First-principles data

formula  symmetry  case  functional  remark  result
Mg8Ta4O17  C2  no spin  r2SCAN+U  -  V/N 11.1 Å³/atom
Ti<sub>3</sub>WC<sub>4</sub>  Pm-3m, No. 221  -  DFT-r2SCAN  -  E<sub>f</sub> -0.78 eV per atom
Ba<sub>5</sub>Hf<sub>12</sub>N<sub>18</sub>  P-31m, No. 162  -  DFT (LDA)  -  ρ 10.60 g cm⁻³; formation energy with respect to competing phases -2 meV atom⁻¹; density of states at the Fermi energy 0.13 per eV per atom
Ba<sub>5</sub>Bi<sub>2</sub>S<sub>2</sub>  Cmc2<sub>1</sub>, No. 36  (001) facet  r2SCAN+rVV10  may be polar  surface formation energy 0.54 J/m²
Ag2Cd2Be2AlBS8  P-4  -  r2SCAN+rVV10  -  K<sub>0</sub> 83 GPa
SrY<sub>2</sub>Al<sub>2</sub>Ge<sub>2</sub>Te<sub>3</sub>  R3m, No. 160  (0001) facet  DFT-r2SCAN  -  surface formation energy 0.04 J/m²
CaScGaO<sub>4</sub>  Pnma, No. 62  (001) facet  DFT-r2SCAN  -  surface formation energy 1.26 J/m²
Ni<sub>3</sub>Ga<sub>3</sub>Al  I4<sub>1</sub>/acd, No. 142  (101) facet  DFT-r2SCAN  -  r2SCAN-calculated energy of nondissociative adsorption of H<sub>2</sub> -0.34 eV
NiSi5P4  I-4  interstitial H  r2SCAN+rVV10, against HSE06's band edges  -  depth of the donor charge transition level from the CBM 0.14 eV; energy of the defect's acceptor level (E<sub>VBM</sub> = 0) 0.60 eV; deepest defect level measured from the nearest band edge 0.14 eV; formation energy of interstitial H⁺ with the Fermi level at the valence band maximum 0.96 eV
Y2Be2MnSi2O10  P21/c  -  r2SCAN+U  the magnetic order is undecided  net magnetization 0.00 Bohr magnetons per atom
Ta<sub>3</sub>CuC<sub>2</sub>  P6<sub>3</sub>/mmc, No. 194  -  DFT-r2SCAN  -  ρ 13.52 g cm⁻³; crystal binding energy relative to isolated atoms 7.58 eV per atom; density of states at the Fermi energy 0.316 per eV per atom
Na2Ti6O11  C2/m  -  DFT-r2SCAN  -  V/N 11.3 Å³/atom
MgCu3  R3m  (11-20) surface  DFT-r2SCAN  -  work function φ 4.08 eV
La3Co4Si2B2Br  I-4m2  -  DFT-r2SCAN  -  E<sub>f</sub> -0.71 eV per atom
beta-Li3N  P63/mmc  (20-21) surface  DFT-r2SCAN  -  surface formation energy 0.81 J/m²
Ni20GaSn2B6  Fm-3m  (110) surface, no spin  DFT-r2SCAN  -  surface formation energy 2.27 J/m²
NaHf<sub>12</sub>Ru<sub>10</sub>Bi<sub>4</sub>  P4/mmm, No. 123  -  DFT-r2SCAN  -  K<sub>0</sub> 89 GPa
OsSi<sub>2</sub>P<sub>4</sub>  P2<sub>1</sub>, No. 4  -  DFT-r2SCAN  -  E<sub>f</sub> -0.37 eV per atom
CaSn3F12  P-1  -  derived from HSE06, and from the study of self-trapping (r2SCAN, with the carrier's self-interaction removed), with any spin-orbit correction  -  calculated separation of the self-trapped hole level from the CBM (any SOC correction included in the gap) 1.84 eV
Ba<sub>24</sub>Sb<sub>7</sub>H(BO<sub>3</sub>)<sub>8</sub>  Cm, No. 8  (112) facet  DFT-r2SCAN  may be polar  surface formation energy 0.66 J/m²
Hf<sub>2</sub>Ta<sub>4</sub>Os<sub>2</sub>Rh<sub>5</sub>Sb<sub>5</sub>Te<sub>2</sub>  C2, No. 5  (10-1) facet  DFT-r2SCAN  -  surface formation energy 1.61 J/m²
LaPd<sub>3</sub>Be<sub>2</sub>  P6/mmm, No. 191  -  DFT-r2SCAN  -  ρ 8.43 g cm⁻³; formation energy with respect to competing phases -15 meV atom⁻¹; crystal binding energy relative to isolated atoms 4.66 eV per atom; density of states at the Fermi energy 0.38 per eV per atom
AgAu<sub>2</sub>TaTe<sub>4</sub>  P-42m, No. 111  H interstitial (H<sub>i</sub>)  the study of a defect (r2SCAN+rVV10, against HSE06's band edges)  -  mid-gap defect formation energy in the most favourable chemical-potential limit 1.24 eV
AcGe<sub>3</sub>  I4/mmm, No. 139  -  DFT-r2SCAN  -  net magnetization 0.00 Bohr magnetons per atom